Computed values

crystal  space group  system  theory  result
ZrVS4  P-6m2  -0.5% biaxial strain in the (0001) plane  PBE  DOS within ~0.2 eV of EF 0.318 states/eV per atom; spin polarization around the Fermi energy -51.53 %; largest local spin magnetic moment μ_spin 0.801 μ_B
TiNb2Mo5  Cm  -0.8% biaxial strain in the (001) plane  LDA  DOS within ~0.2 eV of EF 0.663 states/eV per atom